First-principles data

[WC] Ti8AgPdZn2 [I4/mmm] (remark: doubtful: it includes the strain energy of another functional's geometry): mixing energy relative to Ti4AgZn and Ti4PdZn in the P4/mmm structure = 7.424 meV per atom
[BEEF-vdW] CrNaRb2Cl6 [Fm-3m, #225], zinc-on-chromium substitution (ZnCr), 1 of 4 replaced (remark: doubtful: it includes the strain energy of another functional's geometry): substitution energy = 1.86 eV
[PBEsol] (110) SrH4N2 surface [I41/amd, #141], 5.8 Å slab: EA = 1.82 eV
[SevenNet-0 (machine-learned potential)] La5Ir2O12 [C2/m], neutral La vacancy (site 3 of 3), 38-atom cell, from the pure elements: ΔEf = 9.73 eV